Formula, Symmetry, Functional, Result
Bi1 Ge1 Se2 Y4, P2/m, r2SCAN+rVV10, formation energy per atom -1.6 eV per atom
Ca1 Ge1 O6 Pt1, P-31c, r²SCAN, slope of E_g versus pressure -6.5 meV/GPa; calculated dE_g/d ln V 0.70 eV; calculated hydrostatic deformation potential of the lowest direct gap (dE/d ln V) 0.17 eV; logarithmic derivative of the magnetic moment with respect to volume 0.34; B 106 GPa
Gd2 Li1 Mo1 O6, C2/m, r2SCAN+U, atomic volume 12 Å3/atom
Ce1 Li2 Pa1 Te4, P2/m, r2SCAN+rVV10, DOS at the Fermi level 0.37 per eV per atom